DFT results

SG4 predicts that the (001) surface plane of NaCdAs [Pnma, orthorhombic] (d$_{slab}$ = 4.0 Å) has an electron affinity χ of 2.41 eV.

BEEF-vdW predicts that the (100) surface plane of SrZnO$_{2}$ (strontium zincate) [Pnma, orthorhombic] (d$_{slab}$ = 11.6 Å) (remark: doubtful: the cells may differ in a second way, such as a distortion that only some of them made, so their differences needn't come from the stated change) has an electron affinity χ of 4.17 eV.

PBEsol predicts that the (001) surface of BaCu2Se2 [Pnma] (10.6 Å film) has an electron affinity χ of 2.21 eV.

LDA gives a (100) film of Na2Tl3Br5 (about 13 Å thick (on the ordered crystal's own axes)) an electron affinity χ of 3.40 eV.

N12-SX gives the (11-20) surface of K3Cl2I [P-3m1] (11.4 Å film) an electron affinity χ of 1.35 eV.

MS-B86bl gives a freestanding sheet of ordered SnS$_{0.5}$Se$_{1.5}$ [R$\bar{3}$m, rhombohedral] (2 layers thick) an electron affinity χ of 5.21 eV.

HSE06+D3 predicts that a sheet of Sc2Se3 [R-3m] (1 layer) has an electron affinity χ of 4.63 eV.

optB88-vdW gives a (101)-oriented film of RbIF (ca. 8 Å thick, in the ordered crystal's own setting, outermost Rb sites occupied by K) an electron affinity χ of 2.96 eV.